Task: estimate the SCAN result for ordered Hf$_{0.5}$ZrTi$_{0.5}$SO$_{3}$ in C2 (remark: doubtful: it includes the strain energy of another functional's geometry).
Answer: HfZr$_{2}$TiO$_{8}$–HfZr$_{2}$TiS$_{8}$ mixing energy (C222 endmembers as reference) 232.3 meV per atom